## AlEt3 adsorbed on Si(110), with one H on each top Si atom, coverage 0.80 per nm², intact
ωB97M-V//r2SCAN+rVV10 results
remark: not checked against measurements; counts from the monomer, though the vapour can be largely dimers
electronic adsorption energy ΔE_ads, exothermic negative: -0.71 eV

## Ru(chd)(CO)3 adsorbed on Ru(0001) precovered with 10.1 H per nm², 1.59 nm² cell, chd: 1,3-cyclohexadiene
r2SCAN+rVV10//rev-vdW-DF2 results
remark: the same calculation in rev-vdW-DF2 missed its lab check on clean surfaces; the search may have missed a lower arrangement of the layer
adsorbate binding energy (negative = attractive): -3.73 eV
adsorption energy difference from the bare surface (positive if weaker): 0.66 eV

## SiH3(NiPr2)/α-cristobalite SiO2(101), single-silanol density 4.9 nm⁻², coverage 0.61 per nm², intact
HSE06-D3//r2SCAN+rVV10 results
remark: the same calculation in r2SCAN+rVV10 missed its lab check
electronic adsorption energy ΔE_ads, exothermic negative: -0.82 eV

## tBuNH2 adsorbed on fluorinated monoclinic HfO2(-111), with 18.3 F per nm², coverage 0.76 per nm², intact
r2SCAN+rVV10 results
remark: not checked against measurements; the surface is metastable, as it has a lower form; a bond of the surface opens
electronic adsorption energy ΔE_ads, exothermic negative: -1.54 eV

## Zr(NEtMe)4 adsorbed on hydroxylated α-Al2O3(0001), with 15.3 bridging OH per nm², coverage 0.73 per nm², intact
HSE06-D3//r2SCAN+rVV10 results
remark: not checked against measurements
electronic adsorption energy ΔE_ads, exothermic negative: -1.45 eV

## TDMAH adsorbed on clean Mo(110), coverage 0.89 per nm², intact
vdW-DF2 results
remark: the same calculation in r2SCAN+rVV10 missed its lab check
electronic adsorption energy ΔE_ads, exothermic negative: -1.78 eV

## Al(N(CH3)2)2(EtCp) adsorbed on Al/Ni-terminated NiAl(110)
r2SCAN+rVV10//rev-vdW-DF2 results
remark: the same calculation in rev-vdW-DF2 missed its lab check
adsorbate binding energy (negative = attractive): -2.76 eV
formation energy referenced to solid Al and gas-phase CH4, NH3 and H2: 8.95 eV

## Al(OEt)3 adsorbed on bare Cu(111), coverage 0.67 per nm², intact
rev-vdW-DF2 results
remark: the same calculation in r2SCAN+rVV10 missed its lab check; counts from the monomer, though the vapour can be largely dimers
electronic adsorption energy ΔE_ads, exothermic negative: -1.62 eV